crystal, space group, case, method, remark, calculated band gap [eV]
In3GaPAs3(11-20) surface, P3m1, film thickness 8.4 Å, HISS, -, 2.18
W2Mo4RuIr, Pmmm, -, r2SCAN, -, 0.00
BC2V6, R-3, -, HSE06, -, 0.00
Cd4ZnSe2Te3, R3m, -, r2SCAN, -, 0.71
Ta4Cu3, P6/mmm, -, HSEsol, -, 0.00
RuIr5Ga4, P4/mmm, -, HSE06, -, 0.00
LaPt3Al2, Cmcm, -, SCAN+rVV10, -, 0.00
MnBiS2Br(100) surface, C2/m, film thickness 6.2 Å, PBEsol+DMFT, not the ground state, 1.07
ordered Cd0.25Hg0.75Te(11-20) surface, R3m, film thickness 6.9 Å, r2SCAN, -, 1.17
Hf4TiN4(001) surface, I4/m, film thickness 6.8 Å, r2SCAN, -, 0.00
RbKCd2As2, P-3m1, -, CAM-B3LYP, -, 2.73
Hf2TiMoSi2, P21/m, -, HSE06, -, 0.00
BaAgSbSe3, P21/m, "(010) surface, 12.7 Å film", HSE06, -, 1.78
Y5AuTe4(001) surface, I4/m, film thickness 9.1 Å, HSE06, -, 0.00
RbLi2AcBi2, C2/m, -, DD-r2SCANH, -, 1.42
Ba2Sb3AsP2, P1, -, HSE06, -, 0.51